Simulation summary

crystal	symmetry	system	functional	result
Y2Fe3RuGe4	C222	-	MACE-MPA-0 (machine-learned potential)	bulk modulus 96 GPa
InGa2	I4/mmm	-	vdW-DF3-opt1	volume 21.0 Å³/atom
Sr2Al2O5	Immm	-	GW (G0W0@PBEsol)	theoretical smallest direct gap 4.335 eV
alpha-WSnO4	-	shear strain of +3.6% between the [010] and [001] directions	PBEsol	hole mass (harmonic mean over directions) 1.409 m_e; energy relative to the unstrained cell 3.349 meV/atom; shear stress 2.185 GPa
Hf2ZrGe2	P4/mbm	-	r²SCAN+SOC	volume 19.0 Å³/atom
RhSnTe	P2_1/c	biaxially strained by -3% in the (010) plane	HSE06	longest distance from Te to its first shell of neighbours 2.875 Å; strain normal to the (010) plane 1.828 %
GeSi5	P-3m1	-2% uniaxial strain parallel to [0001]	GFN1-xTB (tight binding)	theoretical smallest direct gap 0.711 eV
Ba2PbS3	P-3m1	lattice fixed to that of Ba2CaS3	DD-r²SCANH	theoretical smallest direct gap 3.242 eV
Ir2CoPtSi2	P3m1	-	HISS	net moment 0.38 μB/atom
Mg2Sc2Co	I4/mmm	under an applied pressure of 2 GPa	PBEsol+SOC	density of states within about 0.2 eV of the Fermi level 0.562 states/eV per atom; largest orbital moment on one atom, in size 0.032 μB
LaSH	P-6m2	-	LDA	lowest optical phonon at the zone centre (negative if imaginary) 213.0 cm⁻¹
Cs2CoF5	P4/mmm	-	PBEsol	energy of formation -2.35 eV/atom
Zr3Co2Cu3	P-62m	-0.75% uniaxial strain along [0001]	PBEsol	volume 15.2 Å³/atom
EuNi5	P6/mmm	-	PET-OMat-S (machine-learned potential)	energy of formation -0.16 eV/atom
Hf3Co2Pt2Si5	Pmm2	-	MACE-MPA-0 (machine-learned potential)	shear modulus (Hill average) 60.95 GPa; Young's modulus (Hill average) 164.0 GPa; Poisson's ratio (Hill average) 0.346; longitudinal speed of sound in a polycrystal 5.135 km/s; transverse speed of sound in a polycrystal 2.494 km/s; elastic Debye temperature 326.3 K
TlKIn2O2	Cm	-	HSE06	density of states within about 0.2 eV of the Fermi level 0.059 states/eV per atom